First-principles data

alpha-bismuth oxide in P2$_{1}$/c, no. 14 was studied in DD-RSH-CAM with spin-orbit coupling, where its theoretical DD-RSH-CAM minimum direct gap minus fundamental gap equals 0.21 eV.

trigonal BaCa$_{2}$O$_{3}$ in P$\bar{3}$m1, no. 164 was studied in DD-RSH-CAM with spin-orbit coupling, where its theoretical DD-RSH-CAM minimum direct gap minus fundamental gap equals 0.20 eV.

orthorhombic AlS (aluminum monosulfide) in Imm2, no. 44 was studied in DD-RSH-CAM, where its theoretical DD-RSH-CAM minimum direct gap minus fundamental gap equals 0.82 eV.

Within DD-RSH-CAM with spin-orbit coupling, cubic CsSrH$_{3}$ in Pm$\bar{3}$m, no. 221 is found to have a theoretical DD-RSH-CAM minimum direct gap minus fundamental gap of 0.00 eV.

Within DD-RSH-CAM with spin-orbit coupling, rhombohedral CaGa$_{2}$Ge$_{2}$As$_{2}$ in R$\bar{3}$m, no. 166 is found to have a theoretical DD-RSH-CAM minimum direct gap minus fundamental gap of 0.15 eV.

Within DD-RSH-CAM with spin-orbit coupling, rhombohedral ScRhO$_{3}$ in R3c, no. 161 is found to have a theoretical DD-RSH-CAM minimum direct gap minus fundamental gap of 0.03 eV.

triclinic ordered Zr$_{0.5}$Ti$_{0.5}$NbO$_{3}$N in P$\bar{1}$, no. 2 was studied in DD-RSH-CAM with spin-orbit coupling, where its theoretical DD-RSH-CAM minimum direct gap minus fundamental gap equals 0.18 eV.

BeSi2S in R3m was studied in DD-RSH-CAM, where its theoretical DD-RSH-CAM minimum direct gap minus fundamental gap equals 1.15 eV.

Within DD-RSH-CAM with spin-orbit coupling, ZrV2O7 in R-3 is found to have a theoretical DD-RSH-CAM minimum direct gap minus fundamental gap of 0.00 eV.

triclinic ordered Cs$_{2}$Te$_{1.5}$Se$_{0.5}$S in P1, no. 1 was studied in DD-RSH-CAM with spin-orbit coupling, where its theoretical DD-RSH-CAM minimum direct gap minus fundamental gap equals 0.04 eV.

ZnCN2 in I-42d was studied in DD-RSH-CAM with spin-orbit coupling, where its theoretical DD-RSH-CAM minimum direct gap minus fundamental gap equals 0.42 eV.

Within DD-RSH-CAM with spin-orbit coupling, orthorhombic ZnGa$_{2}$HfN$_{4}$ in Pmn2$_{1}$, no. 31 is found to have a theoretical DD-RSH-CAM minimum direct gap minus fundamental gap of 0.44 eV.

monoclinic Cs$_{2}$Te$_{2}$S in Cc, no. 9 was studied in DD-RSH-CAM with spin-orbit coupling, where its theoretical DD-RSH-CAM minimum direct gap minus fundamental gap equals 0.04 eV.

orthorhombic Zn$_{3}$AlPS$_{3}$ in Amm2, no. 38 was studied in DD-RSH-CAM with spin-orbit coupling, where its theoretical DD-RSH-CAM minimum direct gap minus fundamental gap equals 0.00 eV.

Zn2BeSe3 in Cmc21 was studied in DD-RSH-CAM with spin-orbit coupling, where its theoretical DD-RSH-CAM minimum direct gap minus fundamental gap equals 0.00 eV.

Within DD-RSH-CAM, protoenstatite (magnesium metasilicate) is found to have a theoretical DD-RSH-CAM minimum direct gap minus fundamental gap of 0.00 eV.